DFT results

Within DFT (PBEsol), the manganese iron gallium arsenide MnFeGaAs (No. 4) (+1.5% isotropic strain within the (010) plane) is found to have an average volume per atom of 13 Å^3/atom.